[r2SCAN+rVV10] amorphous SiO2 of ordinary density, built by bond switching, one CO2 molecule, at one cell's bottleneck, in a ring of 7 Si and 7 O atoms, centred 2.5 Å from the nearest atom of the undisturbed glass, closest contact O to O 2.49 Å, at the transition state (remark: the glass is a bond-switching model): net Bader charge on the molecule = -0.03 e, maximum bond length in the molecule = 1.172 Å, largest single-atom displacement of the glass network = 0.18 Å, ΔE_strain of the amorphous host = 0.17 eV
[r2SCAN+rVV10] porous OSG (SiCOH) with CH3/Si = 2/3 (Si₂₇C₁₈O₄₅H₅₄ cell), one HCl molecule, guest stationary in the most stable position of one cell, its centre 3.01 Å from the nearest atom of the empty glass, nearest guest–host pair H–O at 1.78 Å (remark: the glass is a bond-switching model): net Bader charge on the molecule = -0.04 e, internuclear distance of the molecule's bond = 1.309 Å, largest single-atom displacement of the glass network = 0.10 Å, ΔE_strain of the amorphous host = 0.03 eV